Simulation summary

[r2SCAN+D3(BJ)] Li₂TeCl₆ (P3̄1m, trigonal), P3̄1m ordered phase, 33% dissimilar pairs: E_rel (reference: P3̄1m ordering, 67% unlike pairs) = 393.2 meV/atom
[DFT-PBEsol] Li₂TeF₆ (P312, trigonal): E_rel (reference: P3̄1m ordering, 67% unlike pairs) = 54.31 meV/atom
[MACE-MPA-0 (machine-learned potential)] TiSn2O6 (P-31c) (remark: doubtful: a label or description may not fit the structure that was computed): E_rel (reference: P3̄1m ordering, 67% unlike pairs) = -55.65 meV/atom
[HSE06+D3(BJ)] Hf₂NbTe₆ (P3̄1c, trigonal) (remark: doubtful: it includes the strain energy of another functional's geometry): E_rel (reference: P3̄1m ordering, 67% unlike pairs) = -0.178 meV/atom
[MACE-MPA-0 (machine-learned potential)] Mn₂GeBr₆ (P3̄1m, trigonal), P3̄1m ordered phase, 33% dissimilar pairs (remark: doubtful: it includes the strain energy of another functional's geometry): E_rel (reference: P3̄1m ordering, 67% unlike pairs) = 2.007 meV/atom
[DFT-r2SCAN] Ca2PbCl6 (P-31m), P-31m order with 33% unlike pairs (remark: doubtful: it includes the strain energy of another functional's geometry): E_rel (reference: P3̄1m ordering, 67% unlike pairs) = 3.844 meV/atom
[rev-vdW-DF2] Zr₂TiS₆ (P3̄1m, trigonal), P3̄1m ordered phase, 33% dissimilar pairs: E_rel (reference: P3̄1m ordering, 67% unlike pairs) = 3.198 meV/atom
[AM05] La₆Co₂Pd (P3̄1m, trigonal), P3̄1m ordered phase, 33% dissimilar pairs (remark: doubtful: it includes the strain energy of another functional's geometry): E_rel (reference: P3̄1m ordering, 67% unlike pairs) = 10.96 meV/atom